DFT results

Q: What does rev-vdW-DF2 give for the reaction SiCl3I* → SiCl3* + I* on Si-terminated IrSi(011) (axes b < a < c)?
A: The r(Si···I) of the scissile bond in the transition structure is 2.90 angstrom, the abs(ν_imag) at the TS, rigid slab is 34 cm⁻¹, the net Bader charge of the adsorbate at the transition state is -0.42 e and the ZPVE correction to the forward barrier height is -0.03 eV.

Task: estimate the rev-vdW-DF2 result for the reaction SiCl2I2* → SiCl2I* + I* on Si-terminated ZrSi2(021) (axes c < a < b) (remark: the saddle is mainly another motion than the bond's breaking).
Answer: r(Si···I) of the scissile bond in the transition structure 2.65 angstrom, abs(ν_imag) at the TS, rigid slab 7 cm⁻¹, net Bader charge of the adsorbate at the transition state -0.22 e and ZPVE correction to the forward barrier height 0.01 eV